compound & symmetry & case & method & surface energy γ [J/m²] \\
\hline
ferroelectric LiNbO3 & R3c, No. 161 & (11-20) facet, slab thickness = 5.1 Å & MACE-MPA-0+D3(BJ) (machine-learned potential) & 1.16 \\
Au2O3 (gold oxide) & Fdd2, No. 43 & (010) facet, slab thickness = 6.5 Å & SevenNet-l3i5 (machine-learned potential) & 0.86 \\